PBEsol run on Ti3Ta2NbRu6 (space group P4mm, tetragonal) finished: density of states within about 0.4 eV of the Fermi energy = 1.010 states/eV per atom
PBEsol run on Ti2Ni2Sn (space group P42/mnm, tetragonal), Va_Ti^× center (7-fold site), supercell size: 40 atoms, reference: pure elements finished: defect formation enthalpy ΔHf = 3.18 eV